{"formula": "Sc2MgB6(10-10) surface", "sg": "P6/mmm", "case": "film thickness 18.6 Å", "xc": "HSEsol", "remark": "doubtful: it includes the strain energy of another functional's geometry", "specific surface energy [J m-2]": 3.31}
{"formula": "NiRu4V3(100) surface", "sg": "I4/mmm", "case": "film thickness 4.2 Å", "xc": "BEEF-vdW", "electron work function [eV]": 4.90}
{"formula": "HfN", "sg": "P6_3/mmc", "xc": "r2SCAN", "lattice parameter along the a axis [Å]": 3.171, "c [Å]": 10.69}
{"formula": "Ni3PdAu2Zn2", "sg": "Fmmm", "xc": "SevenNet-l3i5 (machine-learned potential)", "G_VRH [GPa]": 42.75, "modulus of elasticity (Hill average) [GPa]": 116.8, "frequency of the highest optical mode at Γ in the computed cell [1/cm]": 229.8, "VRH Poisson's ratio": 0.366, "longitudinal sound velocity vl (polycrystalline) [km/s]": 4.130, "transverse wave speed cT in a polycrystalline solid [km/s]": 1.898}
{"formula": "Ca2Pd4AgSb3", "sg": "P-4m2", "xc": "PBEsol", "bulk elastic modulus [GPa]": 89}
{"formula": "Ag2Pt(100) surface", "sg": "P2/m", "case": "film thickness 6.9 Å", "xc": "HSE06", "remark": "doubtful: it includes the strain energy of another functional's geometry", "specific surface energy [J m-2]": 0.96}
{"formula": "Y2CdMgAs2O2", "sg": "P-4m2", "xc": "r2SCAN+D3(BJ)-ATM", "hole effective mass (harmonic mean over directions) [mₑ]": 0.424}
{"formula": "LaH2I", "sg": "R-3m", "case": "atomically thin sheet, 1 ML", "xc": "r2SCAN+rVV10", "theoretical VBM–CBM gap [eV]": 2.58}
{"formula": "Ni2Fe3(001) surface", "sg": "Pmna", "case": "film thickness 11.3 Å", "xc": "r2SCAN", "theoretical VBM–CBM gap [eV]": 0.00}
{"formula": "Cs3RbC4O4", "sg": "Amm2", "xc": "r2SCAN", "remark": "doubtful", "hole effective mass (harmonic mean over directions) [mₑ]": 3.053}
{"formula": "scheelite-type TcKO4(001) surface", "case": "film thickness 12.6 Å", "xc": "r2SCAN", "electron affinity (EA) [eV]": 4.18}
{"formula": "ordered W0.25Mo0.75SeTe", "sg": "Pmm2", "case": "V_Se^{×} defect (next to 3 Mo), supercell size: 24 atoms", "xc": "r2SCAN+rVV10", "average outward relaxation of the first-neighbor shell around the defect [Å]": -0.047, "largest host-atom relaxation distance [Å]": 0.128}
{"formula": "ordered Cd0.25Zn0.75Se0.5Te0.5", "sg": "P3m1", "xc": "r2SCANh", "theoretical largest spacing between adjacent energy levels near the Fermi level [eV]": 0.947, "theoretical gap between the highest occupied and lowest unoccupied levels [eV]": 0.947}
{"formula": "Ag3Pt", "case": "(010) surface slab, ~8 Å thick ({110} of the parent cubic lattice), outermost Ag replaced by Cd", "xc": "r2SCAN", "density of states within about 0.2 eV of the Fermi energy [states/eV per atom]": 0.413}
{"formula": "Cu7Ag2(110) surface", "sg": "Immm", "case": "film thickness 8.4 Å", "xc": "r2SCAN", "electron work function [eV]": 4.63}
{"formula": "Sn4AlAg3Sr2", "sg": "P-4m2", "case": "V_Sn^{×} defect (site 3 of 3), supercell size: 30 atoms", "xc": "r2SCAN", "density of states within about 0.4 eV of the Fermi energy [states/eV per atom]": 0.261}